Relaxed structures from a DFT study of Si on Al's site next to interstitial O in Al2O3 (R-3c)

They can include metastable forms, forms that only their symmetry keeps from distorting, and reference structures, such as a clean host or a free molecule. Many lattices were held, and may come from another functional. Learned potentials proposed many of the starting structures, and made any amorphous part.

A supercell with the defect (31 Al, 49 O and 1 Si atoms, charge -3), relaxed in r2SCAN:
81
Lattice="4.7596 8.2438 0 9.5191 0 0 4.7596 -2.7479 -8.6642" pbc="T T T"
Al 9.561 0.05 -8.409
Al 14.486 0.133 -8.409
Al 11.948 4.116 -8.417
Al 16.596 4.118 -8.426
O 10.435 -1.344 -7.585
O 12.706 -0.144 -7.642
O 10.291 1.493 -7.576
O 12.817 2.737 -7.588
O 8.075 2.769 -7.616
O 14.959 4.034 -7.571
O 12.638 5.606 -7.574
O 14.939 1.608 -7.457
O 10.314 3.934 -7.532
O 17.187 5.553 -7.49
O 5.866 -1.149 -7.384
O 8.092 -0.148 -7.388
Al 9.514 5.606 -7.073
Al 11.931 1.34 -6.751
Al 7.174 1.363 -6.82
Al 14.271 5.522 -6.733
Al 11.893 -1.402 -6.242
Al 9.547 2.762 -6.226
Al 14.274 2.775 -6.22
Al 7.186 -1.351 -6.148
O 4.038 -1.49 -5.455
O 11.199 0.094 -5.47
O 8.829 -1.541 -5.398
O 6.377 0.178 -5.428
O 8.585 1.41 -5.447
O 13.353 1.375 -5.394
O 6.407 2.673 -5.415
O 11.224 2.653 -5.439
O 8.804 4.221 -5.403
O 13.536 4.216 -5.378
O 11.022 5.496 -5.358
O 15.727 5.462 -5.428
Al 4.757 -0.015 -4.577
Al 7.154 4.126 -4.587
Al 11.889 4.111 -4.519
Al 9.509 -0.033 -4.445
Al 7.119 1.37 -4.152
Al 9.536 5.469 -4.158
Al 11.89 1.373 -4.119
Al 14.288 5.479 -4.09
O 7.935 -0.078 -3.486
O 10.24 1.309 -3.494
O 15.056 6.901 -3.359
O 7.835 2.878 -3.294
O 5.691 4.102 -3.267
O 7.886 5.374 -3.257
O 10.218 6.985 -3.274
O 3.276 -0.006 -3.245
O 5.461 1.273 -3.243
O 12.616 2.855 -3.201
O 10.443 4.075 -3.188
O 12.634 5.39 -3.213
Al 9.441 2.546 -2.496
Al 4.764 2.765 -2.395
Al 7.049 6.845 -2.432
Al 11.935 6.974 -2.434
Al 4.706 -0.013 -1.939
Al 7.178 4.091 -1.939
Al 11.944 4.234 -1.863
O 8.292 1.256 -1.461
O 10.375 1.757 -1.151
O 1.676 -0.315 -1.061
O 6.298 -0.125 -1.058
O 4.012 1.518 -1.075
O 6.204 2.76 -1.076
O 8.852 3.947 -1.079
O 4.163 4.079 -1.127
O 6.451 5.528 -1.087
O 11.158 5.734 -1.11
O 8.601 6.841 -1.088
O 13.382 6.918 -1.078
Si 9.536 0.268 -0.796
O 11.482 3.399 -0.419
Al 7.043 1.363 -0.234
Al 2.419 1.607 -0.161
Al 4.815 5.512 -0.233
Al 9.523 5.508 -0.242

A supercell with the defect (75 Al, 115 O and 1 Si atoms, charge -3), relaxed in PBEsol:
191
Lattice="4.7596 10.9917 -4.3321 7.1393 -9.6178 -4.3321 -11.8989 -1.374 -4.3321" pbc="T T T"
Al 0.003 0.111 -11.366
Al 0.009 -2.711 -10.579
Al -2.385 1.368 -10.582
Al 2.445 1.388 -10.488
O -3.143 -5.255 -9.759
O -0.92 -4.093 -9.751
O -3.113 -2.805 -9.764
O -0.737 -1.253 -9.765
O 1.488 -0.002 -9.751
O -0.715 1.282 -9.8
O -3.108 2.864 -9.77
O -3.102 5.377 -9.751
O 1.669 -2.875 -9.743
O 4.039 -1.283 -9.746
O -3.348 0.024 -9.724
O 6.212 -0.032 -9.748
O 4.075 1.217 -9.676
O 1.692 2.914 -9.718
O -0.938 4.137 -9.736
O -2.752 -7.562 -8.954
Al -4.782 -5.46 -8.877
Al 0.032 -5.459 -8.916
Al 2.385 -1.37 -8.916
Al 7.136 -1.398 -8.909
Al -2.374 -1.343 -8.922
Al -4.759 2.748 -8.92
Al 0.022 2.759 -8.926
Al 4.756 2.759 -8.905
Al -2.377 6.862 -8.904
Al 0.011 -0.001 -8.528
Al 2.391 4.156 -8.492
Al -4.608 -8.125 -8.4
Al -2.394 -4.087 -8.429
Al 2.392 -4.114 -8.422
Al -4.775 0.006 -8.415
Al 4.774 -0.009 -8.408
Al 9.463 -0.025 -8.422
Al -2.374 4.124 -8.438
Al -4.715 8.228 -8.42
O -6.375 -8.383 -7.63
O 0.769 -6.722 -7.588
O -6.256 -5.454 -7.58
O -1.448 -5.478 -7.605
O 3.304 -5.479 -7.58
O -4.044 -4.176 -7.577
O 0.727 -4.226 -7.601
O 5.498 -4.238 -7.564
O -6.426 -2.621 -7.576
O -1.66 -2.627 -7.596
O 3.121 -2.635 -7.589
O 7.859 -2.636 -7.579
O -3.845 -1.364 -7.589
O 0.93 -1.376 -7.623
O 5.671 -1.39 -7.574
O 10.446 -1.369 -7.593
O -6.424 -0.106 -7.569
O -1.649 -0.104 -7.633
O 3.124 -0.12 -7.581
O 7.818 -0.132 -7.569
O -4.033 1.505 -7.607
O 0.729 1.488 -7.623
O 5.493 1.486 -7.566
O -6.202 2.741 -7.599
O -1.458 2.755 -7.61
O 3.312 2.751 -7.587
O 8.003 2.792 -7.575
O -4.028 4.015 -7.599
O 0.73 4.018 -7.587
O 5.48 4.012 -7.564
O -6.416 5.575 -7.572
O -1.64 5.603 -7.578
O 3.102 5.612 -7.557
O -3.815 6.848 -7.578
O 0.917 6.876 -7.551
O -1.645 8.12 -7.57
O -4.013 9.721 -7.571
O 10.027 1.438 -7.487
O -6.347 8.042 -7.539
O -3.645 -9.364 -7.38
O -1.342 -8.436 -7.35
O -4.164 -6.627 -7.441
Al -2.387 -6.961 -7.037
Al -7.109 -6.877 -6.767
Al 0.001 -2.732 -6.765
Al -2.367 1.374 -6.773
Al 2.368 1.371 -6.758
Al 2.394 -6.863 -6.739
Al 4.752 -2.755 -6.731
Al -4.77 -2.713 -6.733
Al 9.516 -2.709 -6.739
Al -7.143 1.387 -6.733
Al 7.13 1.383 -6.73
Al -4.761 5.492 -6.743
Al 0.012 5.48 -6.723
Al 4.751 5.5 -6.737
Al -2.38 9.608 -6.737
Al 2.37 -9.646 -6.271
Al -0.021 -5.501 -6.254
Al -2.367 -1.36 -6.267
Al 2.364 -1.368 -6.268
Al 7.124 -1.364 -6.251
Al -4.756 2.745 -6.271
Al 0.006 2.726 -6.269
Al 4.741 2.751 -6.257
Al -2.367 6.861 -6.255
Al 7.149 6.857 -6.272
Al -4.741 -5.451 -6.188
Al 4.786 -5.509 -6.25
Al -7.185 -1.378 -6.241
Al -9.485 2.83 -6.164
Al 2.379 6.872 -6.25
O 1.472 -2.789 -5.483
O -0.713 -1.511 -5.483
O -3.163 0.127 -5.511
O 1.657 0.111 -5.471
O -0.954 1.369 -5.486
O -7.718 2.698 -5.472
O 1.682 2.667 -5.47
O 3.937 -9.801 -5.378
O 1.642 -8.136 -5.425
O -0.887 -6.836 -5.378
O 3.79 -6.836 -5.408
O 1.639 -5.599 -5.416
O 6.449 -5.648 -5.397
O -3.106 -5.547 -5.38
O -5.489 -3.988 -5.395
O -0.733 -4.009 -5.427
O 4.04 -4.015 -5.42
O -8.045 -2.774 -5.408
O -3.308 -2.724 -5.407
O 6.201 -2.734 -5.41
O -10.21 -1.65 -5.391
O -5.508 -1.488 -5.417
O 4.02 -1.487 -5.41
O -7.863 0.146 -5.4
O 6.387 0.115 -5.404
O -5.65 1.358 -5.418
O 3.835 1.381 -5.405
O -3.12 2.647 -5.441
O 6.389 2.638 -5.41
O -5.455 4.244 -5.423
O -0.716 4.223 -5.407
O 4.025 4.232 -5.387
O -3.286 5.494 -5.416
O 1.458 5.486 -5.379
O 6.215 5.484 -5.428
O -0.728 6.736 -5.403
O 4.032 6.752 -5.406
O 1.662 8.336 -5.396
O 6.414 8.286 -5.416
O 3.855 9.647 -5.405
Al 4.637 -8.261 -4.566
Al -2.376 -4.101 -4.563
Al 2.378 -4.115 -4.588
Al -4.735 -0.025 -4.582
Al 4.738 0.006 -4.558
Al -2.383 4.116 -4.585
Al 4.78 8.232 -4.569
Al -0.019 -0.04 -4.476
Al -9.469 0.194 -4.487
Al 2.369 4.1 -4.529
Al 2.342 -6.838 -4.096
Al 0 -2.762 -4.126
Al -4.753 -2.745 -4.072
Al 4.732 -2.728 -4.08
Al -7.041 1.39 -4.08
Al -2.389 1.352 -4.142
Al 2.35 1.365 -4.119
Al 0.015 5.459 -4.051
Al 4.754 5.487 -4.086
O -1.584 -0.094 -3.502
O 0.695 1.31 -3.502
O 0.762 -1.345 -3.387
O 3.117 -5.379 -3.254
O 0.922 -4.149 -3.272
O 3.091 -2.863 -3.257
O -4.022 -1.275 -3.251
O -6.172 -0.034 -3.256
O -4.032 1.263 -3.258
O -1.699 2.888 -3.313
O -1.645 -2.874 -3.243
O 3.284 0.002 -3.239
O 3.082 2.854 -3.197
O 0.921 4.074 -3.164
O 3.098 5.394 -3.228
Al -0.098 2.544 -2.505
Al 2.264 -1.377 -2.443
Al -2.298 -1.307 -2.44
O -1.235 1.278 -1.467
O 0.875 1.819 -1.156
Si 0.016 0.29 -0.787

A supercell with the defect (75 Al, 115 O and 1 Si atoms, charge -3), relaxed in RPBE:
191
Lattice="4.7596 10.9917 -4.3321 7.1393 -9.6178 -4.3321 -11.8989 -1.374 -4.3321" pbc="T T T"
Al 0.002 0.114 -11.381
Al 0.009 -2.709 -10.578
Al -2.384 1.367 -10.58
Al 2.444 1.387 -10.486
O -3.146 -5.256 -9.761
O -0.916 -4.093 -9.752
O -3.115 -2.801 -9.765
O -0.74 -1.257 -9.765
O 1.493 -0.003 -9.751
O -0.717 1.286 -9.801
O -3.109 2.859 -9.771
O -3.104 5.38 -9.75
O 1.667 -2.871 -9.742
O 4.037 -1.287 -9.747
O -3.345 0.024 -9.724
O 6.215 -0.032 -9.748
O 4.072 1.219 -9.674
O 1.691 2.912 -9.716
O -0.934 4.137 -9.735
O -2.747 -7.559 -8.956
Al -4.783 -5.46 -8.877
Al 0.032 -5.458 -8.915
Al 2.385 -1.37 -8.916
Al 7.136 -1.398 -8.909
Al -2.374 -1.343 -8.922
Al -4.759 2.747 -8.921
Al 0.022 2.759 -8.925
Al 4.755 2.759 -8.904
Al -2.377 6.861 -8.904
Al 0.011 -0.002 -8.532
Al 2.391 4.156 -8.492
Al -4.611 -8.126 -8.404
Al -2.395 -4.088 -8.43
Al 2.392 -4.114 -8.422
Al -4.775 0.005 -8.414
Al 4.774 -0.009 -8.408
Al 9.463 -0.026 -8.424
Al -2.374 4.124 -8.438
Al -4.715 8.229 -8.422
O -6.371 -8.381 -7.632
O 0.772 -6.725 -7.589
O -6.261 -5.454 -7.58
O -1.452 -5.477 -7.603
O 3.3 -5.479 -7.58
O -4.043 -4.174 -7.577
O 0.729 -4.222 -7.6
O 5.501 -4.234 -7.563
O -6.424 -2.625 -7.576
O -1.659 -2.632 -7.595
O 3.124 -2.639 -7.589
O 7.861 -2.639 -7.58
O -3.849 -1.365 -7.589
O 0.926 -1.376 -7.623
O 5.667 -1.391 -7.574
O 10.442 -1.368 -7.595
O -6.423 -0.102 -7.569
O -1.646 -0.101 -7.633
O 3.127 -0.117 -7.58
O 7.819 -0.129 -7.568
O -4.03 1.501 -7.607
O 0.731 1.484 -7.624
O 5.495 1.482 -7.566
O -6.206 2.741 -7.6
O -1.462 2.755 -7.61
O 3.307 2.751 -7.586
O 8 2.792 -7.574
O -4.026 4.018 -7.599
O 0.732 4.022 -7.586
O 5.483 4.016 -7.563
O -6.414 5.572 -7.572
O -1.639 5.599 -7.577
O 3.104 5.608 -7.556
O -3.82 6.848 -7.578
O 0.913 6.875 -7.551
O -1.643 8.123 -7.57
O -4.012 9.718 -7.572
O 10.03 1.433 -7.486
O -6.344 8.046 -7.537
O -3.65 -9.363 -7.379
O -4.166 -6.631 -7.439
O -1.338 -8.433 -7.346
Al -2.388 -6.961 -7.036
Al -7.108 -6.879 -6.768
Al 0.001 -2.731 -6.764
Al -2.366 1.373 -6.773
Al 2.367 1.37 -6.757
Al 2.395 -6.863 -6.739
Al 4.752 -2.755 -6.73
Al -4.77 -2.714 -6.733
Al 9.516 -2.708 -6.74
Al -7.144 1.387 -6.733
Al 7.13 1.383 -6.729
Al -4.761 5.492 -6.743
Al 0.012 5.479 -6.723
Al 4.751 5.5 -6.736
Al -2.381 9.608 -6.737
Al 2.37 -9.646 -6.271
Al -0.021 -5.501 -6.253
Al -2.366 -1.36 -6.267
Al 2.364 -1.368 -6.268
Al 7.124 -1.364 -6.251
Al -4.756 2.745 -6.271
Al 0.006 2.726 -6.27
Al 4.74 2.75 -6.257
Al -2.367 6.861 -6.256
Al 7.149 6.856 -6.272
Al -4.741 -5.452 -6.187
Al 4.786 -5.509 -6.25
Al -7.185 -1.378 -6.241
Al -9.485 2.831 -6.166
Al 2.379 6.872 -6.25
O 1.477 -2.787 -5.481
O -0.714 -1.506 -5.484
O -3.165 0.123 -5.51
O 1.654 0.107 -5.471
O -0.95 1.368 -5.487
O -7.717 2.703 -5.475
O 1.679 2.671 -5.469
O 3.935 -9.798 -5.377
O 1.64 -8.14 -5.425
O -0.883 -6.834 -5.376
O 3.794 -6.835 -5.408
O 1.638 -5.595 -5.416
O 6.447 -5.645 -5.398
O -3.106 -5.544 -5.382
O -5.491 -3.992 -5.395
O -0.735 -4.012 -5.426
O 4.038 -4.018 -5.419
O -8.041 -2.774 -5.409
O -3.303 -2.724 -5.407
O 6.205 -2.734 -5.41
O -10.21 -1.648 -5.394
O -5.511 -1.485 -5.417
O 4.017 -1.484 -5.409
O -7.867 0.142 -5.4
O 6.384 0.111 -5.403
O -5.646 1.358 -5.418
O 3.838 1.381 -5.403
O 6.387 2.641 -5.41
O -3.122 2.65 -5.441
O -5.456 4.241 -5.423
O -0.717 4.219 -5.407
O 4.022 4.228 -5.387
O -3.281 5.494 -5.416
O 1.463 5.486 -5.378
O 6.219 5.484 -5.428
O -0.73 6.739 -5.404
O 4.03 6.756 -5.406
O 1.661 8.333 -5.397
O 6.412 8.283 -5.417
O 3.862 9.648 -5.411
Al 4.639 -8.261 -4.563
Al -2.375 -4.101 -4.563
Al 2.378 -4.115 -4.588
Al -4.735 -0.026 -4.582
Al 4.737 0.006 -4.558
Al -2.383 4.116 -4.585
Al 4.781 8.233 -4.57
Al -0.019 -0.041 -4.474
Al -9.469 0.194 -4.487
Al 2.369 4.1 -4.529
Al 2.343 -6.838 -4.096
Al 0 -2.762 -4.124
Al -4.753 -2.746 -4.073
Al 4.732 -2.727 -4.08
Al -7.041 1.391 -4.081
Al -2.389 1.352 -4.142
Al 2.349 1.364 -4.118
Al 0.016 5.458 -4.051
Al 4.754 5.487 -4.086
O -1.585 -0.093 -3.499
O 0.695 1.31 -3.501
O 0.758 -1.346 -3.38
O 3.12 -5.383 -3.253
O 0.918 -4.149 -3.271
O 3.093 -2.859 -3.257
O -4.019 -1.28 -3.25
O -6.176 -0.035 -3.256
O -4.029 1.266 -3.257
O -1.696 2.886 -3.314
O -1.643 -2.87 -3.242
O 3.279 0.002 -3.238
O 3.081 2.85 -3.194
O 0.917 4.074 -3.163
O 3.1 5.397 -3.229
Al -0.096 2.547 -2.509
Al 2.263 -1.378 -2.444
Al -2.298 -1.306 -2.44
O -1.235 1.277 -1.466
O 0.881 1.822 -1.163
Si 0.017 0.291 -0.79
